Calculated properties

compound & symmetry & method & N(E_F) with SOC [per eV per atom] \\
\hline
Ni9SnGe2 & P4/mmm & r²SCAN & 0.46 \\